{"compound": "TaCrAlC", "space_group": "P-6m2", "method": "PET-OMat-S (machine-learned potential)", "bulk modulus [GPa]": 158}
{"compound": "Cr6Rh5Pt", "space_group": "Immm", "method": "PET-OMat-S (machine-learned potential)", "bulk modulus [GPa]": 103}
{"compound": "Sn2SiGeO8", "space_group": "I-4m2", "method": "r2SCAN", "bulk modulus [GPa]": 214}
{"compound": "MgHgPbSiP4", "space_group": "I-4", "method": "PET-OMAD-S+D3(BJ) (machine-learned potential)", "bulk modulus [GPa]": 70}
{"compound": "InSb3Se6", "space_group": "P2_1/m", "method": "PBEsol", "bulk modulus [GPa]": 25}
{"compound": "Ag2CuSnS4", "space_group": "I-4", "method": "PBEsol", "bulk modulus [GPa]": 72}
{"compound": "MgTl2SiTeSe3", "space_group": "Cm", "method": "PBEsol", "bulk modulus [GPa]": 27}
{"compound": "Fe3Ni4Pd", "space_group": "Cmmm", "method": "PET-OMat-S (machine-learned potential)", "bulk modulus [GPa]": 160}
{"compound": "Ti5Ru6Sb", "space_group": "Immm", "method": "SevenNet-l3i5 (machine-learned potential)", "bulk modulus [GPa]": 242}
{"compound": "LaBiO2Se", "space_group": "P2_1/m", "method": "PBEsol", "bulk modulus [GPa]": 80}
{"compound": "Ti4AuZn", "space_group": "P4/mmm", "method": "PET-OMat-S (machine-learned potential)", "bulk modulus [GPa]": 114}
{"compound": "TiNbMo4Ru2", "space_group": "R-3m", "method": "PBEsol", "bulk modulus [GPa]": 254}
{"compound": "Ca2LaZn3", "space_group": "P4/mmm", "method": "PET-MAD-S 1.6 (machine-learned potential)", "bulk modulus [GPa]": 38}
{"compound": "CoPd4Ni3", "space_group": "P3m1", "method": "PET-OMat-S (machine-learned potential)", "bulk modulus [GPa]": 177}
{"compound": "HgInTeI", "space_group": "P3m1", "method": "MACE-MPA-0+D3(BJ) (machine-learned potential)", "bulk modulus [GPa]": 17}
{"compound": "CdHg3S2SeTe", "space_group": "Amm2", "method": "PET-OMat-S (machine-learned potential)", "bulk modulus [GPa]": 42}
{"compound": "ZrInSeS", "space_group": "R3m", "method": "PBEsol", "bulk modulus [GPa]": 43}
{"compound": "MgHf3ZrN5", "space_group": "Cm", "method": "MACE-MPA-0 (machine-learned potential)", "bulk modulus [GPa]": 232}
{"compound": "Y6Cu4AgAu", "space_group": "I4/mmm", "method": "PET-MAD-S 1.6 (machine-learned potential)", "bulk modulus [GPa]": 72}
{"compound": "SrAg4", "space_group": "I4/mmm", "method": "PBEsol", "bulk modulus [GPa]": 62}
{"compound": "PbGeTeO6", "space_group": "P312", "method": "SevenNet-0 (machine-learned potential)", "bulk modulus [GPa]": 95}
{"compound": "L12 Ni3Ge", "space_group": "Pm-3m", "method": "r2SCAN", "bulk modulus [GPa]": 213}
{"compound": "Mg2Pd5Al", "space_group": "Pbam", "method": "EAM (force field)", "remark": "doubtful: it relaxed to a cell whose proportions differ from the given one's by over 8%", "bulk modulus [GPa]": 124}
{"compound": "Hf4AuS8", "space_group": "F-43m", "method": "PET-OMat-S (machine-learned potential)", "bulk modulus [GPa]": 66}
{"compound": "Sc6PAs5", "space_group": "C2/m", "method": "PET-OMat-S (machine-learned potential)", "bulk modulus [GPa]": 84}
{"compound": "Co2Pd2Ni5", "space_group": "C2/m", "method": "EAM (force field)", "bulk modulus [GPa]": 162}
{"compound": "Sc3Cu3SeS5", "space_group": "P31m", "method": "MACE-MPA-0 (machine-learned potential)", "bulk modulus [GPa]": 80}
{"compound": "SrRuSi2", "space_group": "P2_1/m", "method": "PBEsol", "bulk modulus [GPa]": 108}
{"compound": "TiPdAu", "space_group": "I4mm", "method": "PBEsol", "bulk modulus [GPa]": 186}
{"compound": "CaCuAs", "space_group": "P-6m2", "method": "SevenNet-0 (machine-learned potential)", "bulk modulus [GPa]": 66}
{"compound": "V3Cr5", "space_group": "P4/mmm", "method": "PBEsol", "bulk modulus [GPa]": 251}
{"compound": "ordered BaSe0.25Te0.75", "space_group": "Cmmm", "method": "r2SCAN", "bulk modulus [GPa]": 32}